{"formula": "Rh", "sg": "Fm-3m", "case": "Cr on Rh's site next to a vacancy of Rh, in the lowest form on its migration path", "xc": "RPBE", "site-projected magnetic moment at the solute, μ_solute [μB]": 2.0, "change in total magnetic moment due to the defect [μB]": 0.8}
{"formula": "aqueous cleavage of the Hf-O bond of Hf(OH)3-OY(OH)2(H2O) (a cluster model of doped or mixed HfO2) by HCl", "case": "3 further explicit waters, etchant at 1 mol/L, its parts already together, a path on which the metal first binds the new group", "xc": "B3LYP-D4/C-PCM", "remark": "this method missed its lab check; the metal has fewer neighbors than in many solids, so may react far more easily than its film; the metal may hold too few waters; ωB97M-V's barriers on metals are below measured ones; forms with a further bridge, which can be much lower, were left out", "Gibbs free energy increase at 25 °C between the two points that define the ωB97M-V barrier [kJ mol⁻¹]": 57.3}
{"formula": "SiO2 on Si0.75Ge0.25(001) strained to Si", "case": "Si atom (bonded to 1 O at 1.68 Å and 2 Si at 2.37 to 2.41 Å; 1.4 Å from the defect's centre; 0.6 Å into the Si0.75Ge0.25 from the interface) at an O vacancy (charge 0; 0.2 Å into the Si0.75Ge0.25 from the interface) in a stack", "xc": "r2SCAN ΔSCF on HSE06 geometries", "remark": "atoms' shifts narrowly missed their lab check; one small model of the interface; the alloy is an ordered stand-in; the frozen core made Si's shifts 12% too large in test molecules", "Si 2p BE shift (reference: mean line position inside defect-free Si0.75Ge0.25) [eV]": 1.35}
{"formula": "otherwise H-covered 4H-SiC(0001) with bilayer steps", "case": "reaction SiH3* + H* → SiH2* + H2(g) (elimination from an adsorbed fragment; the group's H leaves with the other site's H, and its Si atom bonds to that site) at two neighbouring atoms of a step's edge (C-SiH3 and C-H), 2.62 nm² cell", "xc": "RPBE//r2SCAN+rVV10", "remark": "not checked against measurements", "reaction energy to the separated products [eV]": 2.02, "reaction energy with products still adsorbed [eV]": 2.05, "E_des of the gaseous product [eV]": -0.03}
{"formula": "amorphous In-Ga-Zn oxide (In:Ga:Zn = 10:1:1)", "case": "In atom (bonded to 6 O at 2.08 to 2.46 Å), defect-free, quenched sample 1", "xc": "DFT-r2SCAN", "remark": "such values missed their lab check, which had only other elements; a learned potential made the glass; the sign means little, as η is near 1", "¹¹⁵In quadrupolar coupling constant C_Q [MHz]": -198, "ηQ": 0.96}
{"formula": "hydroxylated monoclinic HfO2(-111), with 2.3 terminal OH and 2.3 bridging OH per nm²", "case": "surface Hf atom (bonded to 6 O, and to Cl of the adsorbate; 1.5 Å below the adsorbate-free surface's top heavy atom) beside reacted HCl (split into Cl (on Hf) and H (on O)), coverage 0.76 per nm²", "xc": "PBEsol ΔSCF on r2SCAN+rVV10 geometries", "remark": "its lab check passed, but had no case like this; other products may be lower; less sure for a transition metal in a compound", "ΔBE(Hf 4f7/2) vs. the substrate peak [eV]": 0.08}
{"formula": "low-density non-crystalline InGaZnO4 (mass density 5.53 g/cm³)", "case": "Zn atom (bonded to 3 O; to 4 O without the defect; 2.55 Å from the defect) at interstitial H (charge -1; as a hydroxyl; nearest metals Ga at 2.3 Å, Zn at 2.6 Å, In at 2.8 Å, In at 2.8 Å and Zn at 2.9 Å)", "xc": "HSE06 on r2SCAN geometries", "remark": "such values missed their lab check; a learned potential made the glass; it may ionize in a larger cell; metals trap two of the electrons, and in HSE06 such forms are almost never as stable as charge +1; includes a lasting rearrangement of the glass; the sign means little, as η is near 1", "⁶⁷Zn NQCC (C_Q) [MHz]": -45.9}
{"formula": "Si27C18O45H54 model of porous organosilicate glass (SiCOH) with two methyls for every three silicon atoms", "case": "reaction Si-O + HBr → Si-Br + H-O of one molecule with one Si-O bond, at one 1.62 Å bond picked as typical, with the attacked Si bonded to 4 O, and the leaving O to 2 Si at an angle of 141° to the bond", "xc": "PBE0-D3(BJ) on r2SCAN+rVV10 geometries", "remark": "the same calculation in r2SCAN+rVV10 missed its lab check on reaction energies; the glass is a bond-switching model", "energy of reaction from the separated gas molecule and glass, negative when energetically favored [eV]": 0.06}
{"formula": "bare TiN(100)", "case": "surface Ti atom (bonded to 5 N, and to Cl of the adsorbate; 0.1 Å below the adsorbate-free surface's top heavy atom; one of 3 alike) beside intact adsorbed SiHCl3, coverage 0.86 per nm²", "xc": "PBEsol ΔSCF on r2SCAN+rVV10 geometries", "remark": "its lab check passed, but had no case like this; its calibration, in a metal, may not carry over; at best metastable, as a reacted form is lower", "Ti 2p3/2 XPS peak position on a Fermi-referenced binding-energy scale calibrated with one measured line [eV]": 454.74}
{"formula": "zinc blende GaN co-doped with 16.7% Zn and 16.7% Ti on the cation sites", "case": "stress-free, one quasi-random Ga32Zn8Ti8N48 cell", "xc": "DFT-PBEsol", "remark": "not checked against measurements", "relative energy with respect to the wurtzite phase [meV per formula unit]": -1.5}
{"formula": "a-Si3N4 slab terminated by NH2 (4.3 nm⁻²) and NH (4.3 nm⁻²)", "case": "reaction Ru(tmm)(CO)3 → Ru(tmm)(CO)2* + CO (Ru(tmm)(CO)3 = tricarbonyl(trimethylenemethane)ruthenium) at a full inhibitor layer of benzoic acid (bound by PhCOOH + NH2* → C7H5O2* + NH3; 4.3 per nm²), less one molecule per cell,, 1.16 nm² cell", "xc": "rev-vdW-DF2//r2SCAN+rVV10", "remark": "not checked against measurements; a higher saddle may lie on the way; from a constrained structure, not a true saddle; its edge-sharing tetrahedra may be unusually reactive; one patch of a glass that a learned potential made; the slab has a lower form", "transition-state energy referenced to the reactants at infinite separation [eV]": 2.74, "Ea from the adsorbed state [eV]": 3.22, "transition-state energy difference between the inhibited and uninhibited surfaces (inhibited − uninhibited, each at its best site) [eV]": 1.76}
{"formula": "Ga-Zn-O in the amorphous phase (Ga:Zn at. ratio 1:1)", "case": "Zn atom (neighbours O at 1.92, 1.99 and 2.04 Å; nearest metal Ga at 2.54 Å; 1.7 Å from the defect) at an O vacancy holding one H (charge 0; as H on metal; the missing O was bonded to 1 Ga and 2 Zn; nearest metals Ga at 1.6 Å, Zn at 1.7 Å, Zn at 2.3 Å, Ga at 3.2 Å and Ga at 3.4 Å)", "xc": "LAK on r2SCAN geometries", "remark": "a learned potential made the glass; this form is never the stable one in HSE06", "spin-up minus spin-down s-electron count in the atomic PAW sphere [electrons]": 0.084, "p-orbital spin population in the atom's PAW sphere [electrons]": 0.077, "nd↑ − nd↓ in the atom's PAW sphere [electrons]": 0.003}
{"formula": "clean m-ZrO2(-111)", "case": "etch step *OH + *OH → *O + H2O(g) (H2O forming from OH and a neighbouring OH; once the site has reacted with 2 HBr), 1.33 nm² cell", "xc": "rev-vdW-DF2//r2SCAN+rVV10", "remark": "not checked against measurements; other bonds change too; the initial surface may have a lower form", "ΔE to separated products, best site found [eV]": 1.20}
{"formula": "SiBr3 on Si-terminated NbSi2(10-12)", "xc": "rev-vdW-DF2", "remark": "this method missed its lab check; some starts fell apart, so it may be short-lived", "reaction energy to form it from the gases HBr, SiH4 and H2 [eV]": -3.48}
{"formula": "gas-phase dissociation Mo(EtCp)(NO)⁻ → Mo(EtCp)⁻ + NO", "xc": "ωB97M-V//ωB97X-D3(BJ)", "remark": "not checked against measurements", "dissociation energy D_0 [eV]": 3.58}
{"formula": "the gas-phase ligand exchange SiBr4 + Al(CH3)3 → SiBr3CH3 + Al(CH3)2Br", "xc": "ωB97M-V//ωB97X-D3(BJ)", "Eckart tunneling correction factor for the highest transition state at 100 °C": 1, "Eckart tunneling correction factor for the highest transition state at 200 °C": 1, "Eckart tunneling correction factor for the highest transition state at 300 °C": 1, "Eckart tunneling correction factor for the highest transition state at 400 °C": 1}